According to r²SCAN, an O atom (bonded to 2 In and 2 Zn; 3.61 Å from the defect) at interstitial H (charge -1; as a hydroxyl; nearest metals Zn at 2.3 Å, In at 2.5 Å, Zn at 2.6 Å, In at 2.8 Å and In at 2.8 Å) in amorphous In-Ga-Zn oxide (In:Ga:Zn = 2:1:3) (remark: not checked against measurements; a learned potential made the glass; it may ionize in a larger cell; metals trap two of the electrons, and in HSE06 such forms are almost never as stable as charge +1; without the cell's charged background, about 0.2 eV higher per unit of positive charge; with the core hole its sign may differ) has an O 1s binding energy shift in the initial-state approximation, relative to the O mean in the pristine film of -0.05 eV and a defect-induced initial-state shift in the O 1s binding energy of the same atom of 0.29 eV.
According to r²SCAN, niobium trialuminide (I4/mmm, no. 139) (D0₂₂-type, [11̄0] shear on (110), only the resolved shear stress nonzero) (remark: not checked against measurements; in r2SCAN an instability sets in before the peak) has an engineering shear strain at peak shear stress of 20.2 %.
According to r²SCAN + T-matrix, a fluorine interstitial defect (Fᵢ) in hexagonal gallium mononitride (q = -1) (remark: not checked against measurements; the defect's scattering is probably a little low; a charged defect's resonance can depend on the cell's size) has a lowest resonant phonon-scattering frequency, sharp or broad, from the scattering phase shifts of 7.5 THz.
According to HSE06 on r²SCAN+rVV10 geometries, Ca-doped polar orthorhombic Hf₀.₅Zr₀.₅O₂ (Pca2₁) with Ca on 6.25% of cation sites and charge-compensating vacancies on 3.12% of O sites (ε = -2% (biaxial), (111) film, Hf₁₅Zr₁₅Ca₂O₆₂ SQS supercell, uniform P reversal along the tetragonal-mediated path) (remark: not checked against measurements; the tetragonal structure is distorted; the reversed state isn't stable) has a ΔE‡ to reach the t phase of 14.3 meV per formula unit.
At the HSE level, a hydrogen interstitial defect complexed with substitutional nitrogen on the oxygen site (Hᵢ–N_O) in cubic scandium sesquioxide (lowest-energy configuration for each charge state) (remark: the pair may not be bound; not checked against measurements) shows a CTL (0/-2) referenced to the valence band edge, cell volume changed hydrostatically by -1.5% of 4.708 eV, a CTL (0/-2) referenced to the valence band edge, cell volume changed hydrostatically by +1.5% of 4.633 eV, a thermodynamic transition level 0/-2 above the valence band edge for -2% biaxial strain on (001), in the most stable defect orientation of 4.685 eV, a thermodynamic transition level 0/-2 above the valence band edge for +2% biaxial strain on (001), in the most stable defect orientation of 4.540 eV, an ε(0/-2) − E_VBM for the lowest-energy orientation under [110] uniaxial stress at -1% strain of 4.665 eV and an ε(0/-2) − E_VBM for the lowest-energy orientation under [110] uniaxial stress at +1% strain of 4.645 eV.
According to PBEsol on r²SCAN geometries, substitutional potassium on the aluminum site (K_Al) in AlMo₃ (Pm3̄n, no. 223) (element-rich limits at μ_i = μ_i(pure element) or where a vacancy formation energy reaches zero, other compounds neglected) (remark: not checked against measurements) has a defect formation energy of dissolved K, Mo-rich chemical potentials, bulk K reference of 7.29 eV and a defect formation energy of dissolved K, Al-rich chemical potentials, bulk K reference of 8.25 eV.
At the r²SCAN level, tungsten monocarbide (P6̄m2, no. 187) (structure type WC, shear plane (112̄2), shear direction [112̄3̄], other σ_ij = 0) shows a shear-induced dilatation at 1.4% shear strain of 0.1 %, a shear-induced dilatation at 3.5% shear strain of 0.3 %, a shear-induced dilatation at 7% shear strain of 0.7 %, a shear-induced dilatation at 10.5% shear strain of 1.2 %, a shear-induced dilatation at 14% shear strain of 1.7 % and a shear-induced dilatation at 17.5% shear strain of 2.4 %.
At the rev-vdW-DF2//r²SCAN+rVV10 level, the ligand transfer Cl* + H(Me2amd) → Me2amd* + HCl (Me2amd = N,N'-dimethylacetamidinate), which hands Me2amd to a top Co atom (originally bonded to 5 Cl) on (101̄4) CoCl₂ (periodic surface cell, 1.49 nm² in area) (remark: not checked against measurements; the product has a lower form) shows a net reaction energy including product desorption, relative to the separated reactants of 0.55 eV and an energy to desorb the gaseous product of 0.40 eV.